TM predicts that orthorhombic strontium manganese nitride SrMn2N3 (Cmcm) has a density of states within about 0.4 eV of the Fermi level of 0.579 states/eV per atom.